We ran r²SCAN on LaAuGe3 in Cmcm and found that its states at the Fermi level per eV per atom of its element (La 5d) is 0.40, its states at the Fermi level per eV per atom of its element (La 4f) is 0.13, its states at the Fermi level per eV per atom of its element (Au 5d) is 0.11, its states at the Fermi level per eV per atom of its element (Ge 4s) is 0.069 and its states at the Fermi level per eV per atom of its element (Ge 4p) is 0.29. We ran r²SCAN on Y2Ni4IrGa3 in P-4m2 and found that its mean Bader basin volume (Y) is 14.9 Å³, its mean Bader basin volume (Ni) is 15.2 Å³, its mean Bader basin volume (Ir) is 21.4 Å³ and its mean Bader basin volume (Ga) is 15.5 Å³.